With DFT (r2SCAN), we obtain for RuIr3O8 (space group Immm) a magnetic moment per atom of 0.04 μB/atom.
Calculations on In2Nb3Se4S2 (space group P-6m2) with r²SCAN+rVV10 yield a magnetic moment per atom of 0.00 μB/atom.